[PBEsol ΔSCF on r2SCAN+rVV10 geometries] amorphous SiO2 with 4.1 OH groups/nm², Si atom (in C6H15O3Si; bonded to 3 O, and to O of the surface) of the adsorbed product of the step O-H* + Si(OEt)4 → O-Si(OEt)3* + EtOH, adsorbed at a surface density of 0.69 × 10¹⁴ per cm² (remark: its lab check passed, but had no case like this; one small patch, and a learned potential made the glass; the surface is metastable, as it has a lower form; the product may have lower forms): Si 2p3/2 core-level binding energy (CLBE, from the surface's pre-adsorption vacuum level, aligned to one measured peak) = 107.86 eV, Si 2p3/2 CLS relative to the substrate component = -0.73 eV
[r2SCAN + T-matrix and Boltzmann transport] gallium monophosphide, Sb substitutional on Ga (Sb_{Ga}), 1E20 defects/cc, defect charge +2, free-carrier scattering off (remark: this method missed its lab check on dopants that give free carriers; the defect's scattering is probably a little low): k_L (T = 200 K) = 83.1 W/mK, k_L (T = 400 K) = 44.5 W/mK, k_L (T = 600 K) = 30.6 W/mK
[PBEsol at r2SCAN's lattice] gallium monoarsenide, H–B defect pair (H_{i}–B_{Ga}), charge 0, C3v symmetry, local vibrational mode: the 2nd highest of 4, a bend or wag of H across its bond to B, 2-fold degenerate: harmonic vibrational frequency (64-site supercell, single k-point) = 733 cm^-1
[r2SCAN on HSE06 geometries] elemental silicon, vacancy–B defect pair (V_{Si}–B_{Si}), charge 0, spin 1/2, about Cs symmetry, nucleus: Si with 4 Si at 2.36 Å, 5.89 Å from the atom with the most spin: N↑ − N↓ in the atom's Voronoi cell = 0.013 electrons
[PBEsol + Boltzmann transport] D022 titanium trialuminide, D0₂₂ phase (remark: the same calculation in r2SCAN missed its lab check): electrical resistivity due to phonon scattering at 673 K, current along a = 24.8 μΩ·cm, ρ_ph along the c axis at 673 K = 26.5 μΩ·cm, ρ_ph,avg at 673 K (average over directions) = 25.4 μΩ·cm
[RPBE//rev-vdW-DF2] elementary step NH3(ads) + F(ads) → NH2(ads) + HF(ads) on C54-TiSi2(111) with Si termination: transition-state energy relative to the separately adsorbed reactants = 0.89 eV
[harmonic transition-state theory on optB88-vdW//rev-vdW-DF2] H-transfer step from adsorbed CH3C(CH2)O to the Mo(110) surface, CH3C(CH2)O* → CH3C(CH)O* + H* (remark: the same calculation in rev-vdW-DF2 missed its lab check on barriers): decadic logarithm of the forward rate coefficient in s⁻¹ at 200 °C = 9.2, decadic logarithm of the forward rate coefficient in s⁻¹ at 300 °C = 10.0, decadic logarithm of the forward rate coefficient in s⁻¹ at 400 °C = 10.5, log10 of the site-normalized backward rate constant in s⁻¹ at unit coverages, 300 °C = 5.5
[DFT (r2SCAN)] amorphous In-Ga-Zn oxide (In:Ga:Zn = 1:2:1), O atom (bonded to 3 Ga; 3.82 Å from the defect) at an O vacancy (charge +2; the missing O was bonded to 3 Ga; nearest metals Ga at 2.5 Å, Ga at 2.6 Å, Ga at 2.8 Å, Zn at 3.5 Å and Ga at 3.6 Å) (remark: such values missed their lab check; a learned potential made the glass; includes a lasting rearrangement of the glass): NQCC C_Q for ¹⁷O = 5.86 MHz, η_Q = 0.45
[PBEsol on r2SCAN geometries] columbium [Im-3m], neutral vacancy (V_{Nb}) (remark: not checked against measurements): defect formation energy, ΔE_f = 2.86 eV
[optB88-vdW//r2SCAN+rVV10] amorphous Al2O3 with 7.2 OH/nm², reaction pyrrole → NC4H4* + H* (by N-H scission), 1.11 nm² surface unit cell (remark: not checked against measurements; one patch of a glass that a learned potential made; the slab has a lower form): reaction energy before product desorption, relative to the separated reactants = 0.46 eV
[r2SCAN+rVV10] free-standing brookite TiO2(100) slab with 6 cation layers, indices w.r.t. 9.2×5.4×5.1 Å cell, O swapped for 2 F on both sides, 1× per side per 28 Å² (remark: not checked against measurements): interlayer spacing between cation layers 1 and 2 (numbered from the surface, averaged over both faces) = 2.336 Å, interlayer spacing between cation layers 2 and 3 (numbered from the surface, averaged over both faces) = 2.217 Å, interlayer spacing between cation layers 3 and 4 (numbered from the surface, averaged over both faces) = 2.347 Å
[unimolecular rate theory on r2SCAN-D4//PBE0-D3(BJ)] gaseous Mo(C6H6)2, 10 Pa in 100 Pa N2 (remark: the same calculation in ωB97M-V missed its lab check on main-group rates): log k upper limit (base 10, k in s⁻¹) for total one-step unimolecular decomposition at 100 °C = -29.2, log k upper limit (base 10, k in s⁻¹) for total one-step unimolecular decomposition at 200 °C = -19.0, log k upper limit (base 10, k in s⁻¹) for total one-step unimolecular decomposition at 300 °C = -12.4, log k upper limit (base 10, k in s⁻¹) for total one-step unimolecular decomposition at 400 °C = -7.8, conservative (lower-bound) decomposition temperature, total one-step unimolecular rate of 0.01 s⁻¹ = 590 °C
[HSE06 + transition-state theory with a kT/h prefactor] regular Si-O bond near the interface of SiO2 on Si(001), 0.7 Å into the amorphous SiO2 from interface 1, total charge 0, reaction: among the atoms of Si-O + H2, a step that breaks H-H and forms Si-H and O-H (remark: one path at one site in one model; a more direct path may be much lower; not checked against measurements): order of magnitude, log10(k/s⁻¹), of the forward rate with zero-point vibrational energy correction at 125 °C = -15.5, order of magnitude, log10(k/s⁻¹), of the forward rate with zero-point vibrational energy correction at 400 °C = -3.7, base-10 logarithm of the reverse rate constant (s⁻¹) including zero-point energy at 125 °C = 6.7, base-10 logarithm of the reverse rate constant (s⁻¹) including zero-point energy at 400 °C = 9.5
[rev-vdW-DF2] Langmuir–Hinshelwood step cyclo[CCHCH(O)CH2CH2CH](a) + O(a) → cyclo[CCCH2CH2CH(O)CH](a) + OH(a) over Ru(0001) (remark: not checked against measurements): reaction energy for separately adsorbed reactants and products = 0.53 eV
[DFT (r2SCAN)] Cl replacing Si at the coincidence-lattice interface between Ru(0001) and Si-terminated CoSi2(111), interfacial solute density of one atom per 0.86 nm², 7:13 surface cells in coincidence at 5.2°, ruthenium layer strained by 2% and 2% (remark: this method missed its lab check; an idealized interface, with no sites tried inside the Ru; the conductor would break within itself first): Rice-Wang change in work of separation per solute atom, solute on the Ru fracture surface (negative if embrittling) = -3.43 eV, areal change in interface separation energy caused by the solute, solute left on the Ru surface = -0.64 J/m²
[DLPNO-CCSD(T)/CBS//B3LYP-D4 plus ωB97M-V/SMD solvation] aqueous cleavage of the Si-Si bond of SiH2(OH)-SiH2BH3⁻ (a cluster model of boron-doped silicon) by HF, 3 extra explicit H2O, [etchant] = 1 M, associative pathway (remark: this method missed its lab check; the change with temperature is unreliable): log10 of the pseudo-first-order Eyring rate constant per bond in s⁻¹ at 80 °C and 1 mol/L etchant = -10.0
[DFT (PBEsol)] Ruddlesden-Popper-type Sr2TiO4, (001) film clamped to the lattice of SrMoO3, space group Fmm2, the ideal Ruddlesden-Popper cell's axes a ≤ b (remark: not checked against measurements; functionals disagree on how polar it is; its symmetry isn't settled): polar displacement parallel to a averaged over titanium sites = 0.047 Å, average b-axis polar displacement of titanium atoms = 0.047 Å, site-averaged Ti polar displacement δ_c = 0.000 Å
[scalar-relativistic r2SCAN] isolated Rb⁰–Bi⁰ atom pair, energetically lowest electronic state obtained: energy of the next electron configuration found above the lowest at 2.8 Å separation = 0.19 eV, energy of the next electron configuration found above the lowest at 3 Å separation = 0.06 eV
[r2SCAN+rVV10] monoclinic (P21/c) HfO2 with La on 6.25% and Gd on 6.25% of cation sites and compensating vacancies on 3.12% of O sites, fully relaxed Hf28La2Gd2O62 supercell, one special quasi-random structure: mean Born dynamical charge of La = 4.26 e, mean Born dynamical charge of Hf = 5.09 e, mean Born dynamical charge of Gd = 4.02 e, mean Born dynamical charge of O = -2.57 e
[scalar-relativistic r2SCAN] isolated Mo⁰–Ag⁰ atom pair, lab energies for Ag on stationary Mo, classical scattering off the repulsive wall of the lowest electronic state found (remark: not checked against measurements): nuclear stopping cross section at 212 eV = 515 eV Å², nuclear stopping cross section at 637 eV = 990 eV Å², nuclear stopping cross section at 2124 eV = 1920 eV Å², nuclear stopping cross section at 6373 eV = 3120 eV Å²
[r2SCAN+rVV10] Ti-doped m-Hf0.5Zr0.5O2 (P21/c), 37.5 cat% Ti, fully relaxed Ti12Hf10Zr10O64 supercell, one special quasi-random structure (remark: not checked against measurements): bulk modulus (Voigt–Reuss–Hill average) = 163 GPa, Hill-averaged shear modulus = 83 GPa
[DFT (PBEsol)] YTe2 [P4/nmm], r²SCAN geometry (remark: without dispersion, so weakly bound layers or chains may lie too far apart): resistivity–mean free path product for transport along a, constant-λ approximation = 17.8 ×10⁻¹⁶ Ω m², ρλ along the c axis at constant λ = 877 ×10⁻¹⁶ Ω m², ρλ (constant λ, from direction-averaged σ) = 26.4 ×10⁻¹⁶ Ω m²
[optB88-vdW on rev-vdW-DF2 geometries] bare (0001)-oriented cobalt surface, ordered monolayer of the amine C8H19N (R-NH2 → RNH2*, R = octyl), surface density 4.76 molecules per nm², 1 in each cell (remark: not checked against measurements; uncertain by about 0.2 μB): adsorption-induced change in the spin magnetic moment of the ferromagnetic slab = -0.4 μB per molecule
[a collision-limit estimate on ωB97M(2)//PBE0-D3(BJ)] the gas-phase reaction Si(tBu)4 → Si(tBu)3 + tBu (remark: not checked against measurements): upper-bound log10 k(p→∞) at 200 °C, with k in s⁻¹ = -10.1, upper-bound log10 k(p→∞) at 300 °C, with k in s⁻¹ = -4.5, upper-bound log10 k(p→∞) at 400 °C, with k in s⁻¹ = -0.5
[r2SCAN on HSE06 geometries] β-trisilicon tetranitride, Mn substitutional on Si (Mn_{Si}), charge -1, spin 2, about Cs symmetry, nucleus: Si with 4 N at 1.69 to 1.75 Å, 3.1 Å from the atom with the most spin, mean of 2 alike: N↑ − N↓ in the atom's Voronoi cell = 0.013 electrons
[hybrid DFT (HSE06)] ScAl7N8 [Cm], Zn interstitial defect (Zn_{i}), ordered alloy: nearest-neighbour distance d_NN of Zn (neighbour: N), charge +2 = 1.93 Å, nearest-neighbour distance d_NN of Zn (neighbour: N), charge 0 = 1.88 Å, nearest-neighbour distance d_NN of Zn (neighbour: N), charge -1 = 1.83 Å, nearest-neighbour distance d_NN of Zn (neighbour: N), charge -2 = 1.86 Å
[RPBE//rev-vdW-DF2] N/Ti-terminated TiN(100) with adsorbed cyclo-CH2CH2CH2CH2CH2CH (remark: the same calculation in rev-vdW-DF2 missed its lab check): energy of formation from CH4(g) and H2(g) = 5.94 eV
[r2SCAN+rVV10] Ce-doped m-Hf0.5Zr0.5O2 (P21/c), 6.25 cat% Ce, lattice-matched to the polar phase's (001) plane under -2% biaxial strain, own minimum-energy orientation, cation disorder from a single Hf15Zr15Ce2O64 SQS: effective coordination of Ce atoms = 6.6, average bond length of Ce = 2.229 Å, effective coordination of Hf atoms = 6.6, average bond length of Hf = 2.112 Å, effective coordination of Zr atoms = 6.6, average bond length of Zr = 2.125 Å
[B3LYP-D4/C-PCM with no outer waters] aqueous [Fe(C2H8N2)2(H2O)2]³⁺, octahedral, doublet, ligand bound by 4 amine N; ligand, in any protonation state: ethylenediamine: internuclear distance between the most positively charged H and the O bonded to it = 0.973 Å, zero-point energy correction = 756.0 kJ/mol, Fe coordination number = 6
[ωB97M-V//PBE0-D3(BJ)] gas-phase reaction MoHCp(CO)3 → MoCp(CO)3 + H (remark: not checked against measurements): 298 K enthalpy of reaction = 281.1 kJ/mol
[RPBE on rescaled r2SCAN geometries] nickel disilicide [Fm-3m], freestanding [110]-oriented nanowire, 1.97 nm in diameter,, wire stoichiometry Ni30Si59, 89 atoms in the 1D unit cell, temperature 300 K, axial current flow (remark: not checked against measurements; the k-mesh may miscount a channel): G_ball (ΔE_F = -0.2 eV) = 19.2 G₀, G_ball (ΔE_F = -0.1 eV) = 18.9 G₀, G_ball (ΔE_F = +0.1 eV) = 20.2 G₀, G_ball (ΔE_F = +0.2 eV) = 21.8 G₀
[a mean-field microkinetic model on rev-vdW-DF2 (worse than guessing on published processes)] thermal ALD of RuSi on Ru/Si-terminated CsCl-type RuSi(110) from [RuCl2(CO)3]2, then SiHCl3, then H2, doses: 10 Pa for 2 s then 100 Pa for 10 s then 100 Pa for 10 s, with 5 s purges (remark: this model missed its lab check; growth from the precursor alone may be false; the model has no sink for the precursor's carbon, so any that stays limits growth; some by-products' volatility is assumed; the window has gaps; a dose's limit may be the assumed depth at some temperatures): minimum ALD-window substrate temperature (50–400 °C scanned) = 125 °C